When BiSr₃O₅ [P4/mmm] is calculated with r2SCAN meta-GGA, the volume is 17.0 Å³ per atom.
When Ir₂Pd₂S₅ [P1] is calculated with r2SCAN+rVV10, the largest atomic moment is 0.34 μB, the magnetisation is 0.00 T, the size of the spin polarisation at Fermi level is 0.00 % and the lead of parallel spins over the best other order is -4 meV per magnetic atom.
We ran r2SCAN meta-GGA on FeYC [Imma] and found that its formation energy is -0.18 eV per atom.
When GaAuCaO₄ [C2/c] is calculated with r2SCAN meta-GGA, the net magnetic moment is 0.00 μB per atom.
We ran r2SCAN meta-GGA on the (100) surface plane of antiperovskite CuCo₃N and found that its surface energy is 2.02 J/m².
We ran r2SCAN meta-GGA on Cu₃O₄ [P2₁/c] and found that its formation energy is -0.67 eV per atom.
When AgAt [F4̄3m] is calculated with r2SCAN+rVV10, the density is 7.03 g/cm³ and the energy above competing phases is 60 meV/atom.
When the (110) surface plane of Sn₄Mn₈Nb₃Ta [Pm3̄m] is calculated with r2SCAN meta-GGA, the surface energy is 1.40 J/m².
We ran r2SCAN meta-GGA on ReMo₂Ba₄O₁₂ [R3̄m] and found that its formation energy is -2.66 eV per atom.
We ran r2SCAN+rVV10 on Sn₃TiO₅ [P2₁/c] and found that its formation energy is -2.05 eV per atom.
We ran r2SCAN+U on FeCu₂F₆ [P1̄] and found that its formation energy is -2.08 eV per atom.
When V₆Hf₂LaSr₇O₂₄ [R3̄m] is calculated with DFT (PBEsol), the density is 6.32 g/cm³, the energy above competing phases is 43 meV/atom and the states at Fermi level is 0.29 per eV per atom.
We ran r2SCAN meta-GGA on ZrCoRh2 [Cmcm] and found that its bulk modulus is 189 GPa.
We ran r2SCAN meta-GGA on Cu2GaAlS4 [I-4] and found that its density is 3.96 g/cm³, its energy above competing phases is 1 meV/atom and its cohesive energy is 4.09 eV/atom.
When FeBi₂O₅ [P4/nmm] is calculated with r2SCAN+U+rVV10, the volume is 16.1 Å³ per atom.
When RuInNi₂O₆ [R3] is calculated with r2SCAN+U, the bulk modulus is 189 GPa.
We ran r2SCAN+U on MgLaBaF₇ [P1̄] (non-spin-polarized) and found that its formation energy is -4.21 eV per atom.
We ran r2SCAN+rVV10 on AgC₂Sb [P1̄] and found that its volume is 17.0 Å³ per atom.
When the (010) surface plane of PdF₄ [Fdd2] is calculated with r2SCAN meta-GGA, the ionization potential is 10.25 eV.
When AuPCl [C2/m] (no spin) is calculated with r2SCAN+rVV10, the computed band gap is 1.01 eV.
When PtRhMn₂ [I4/mmm] is calculated with r2SCAN meta-GGA, the largest atomic moment is 3.91 μB, the magnetisation is 0.00 T, the size of the spin polarisation at Fermi level is 0.00 % and the lead of parallel spins over the best other order is -12 meV per magnetic atom.
When LuB₃O₆ [Pca2₁] is calculated with HSE06 hybrid DFT, the computed least direct gap is 7.42 eV.
We ran PBEsol+DMFT at 600 K with a fixed double counting on Al₄CoFe₃ [P4/mmm] (double counting: fixed, bands: pbesol, kelvin: 600) and found that its magnetic ions' share of the states at the poorer edge of the gap by DMFT, taken as 0 if there is no gap or a wide band sets it is 0.00 %.
We ran r2SCAN+rVV10 on In2RuMoSe6 [P-1] and found that its formation energy is -0.41 eV per atom.
We ran a learned potential, on a structure that the potential relaxed and DFT didn't on ZrPt₂Se₄ [C2/m] and found that its volume by a learned potential, on a structure that it relaxed and DFT didn't is 21.32 Å³ per atom, its formation energy by a learned potential, on a structure that it relaxed and DFT didn't is -0.714 eV per atom and its energy above rivals by a learned potential, on a structure that it relaxed and DFT didn't is 152 meV per atom.
We ran r2SCAN meta-GGA on Fe [Im-3m] (no spin) and found that its formation energy is 1.06 eV per atom.
We ran r2SCAN meta-GGA on the (111) surface plane of ReFe₃O₈ [C2] (remark: may be polar) and found that its surface energy is 0.69 J/m².
When the (101) surface of Ca3LaNi2Co2N4 [Cmm2] is calculated with r2SCAN meta-GGA, the surface energy is 1.41 J/m².
We ran r2SCAN+rVV10 on V₂TaZrSe₆ [R3̄] and found that its volume is 21.6 Å³ per atom.
We ran r2SCAN meta-GGA on Pd₂CaBaO₅ [P2₁] and found that its density is 6.07 g/cm³, its energy above competing phases is 67 meV/atom and its cohesive energy is 4.68 eV/atom.
We ran r2SCAN+U on Mo₇La₇O₃₀ [R3̄] and found that its shear modulus is 55 GPa and its Young's modulus is 143 GPa.
We ran r2SCAN meta-GGA on FeCo2Pd [P4/mmm] and found that its formation energy is -0.07 eV per atom.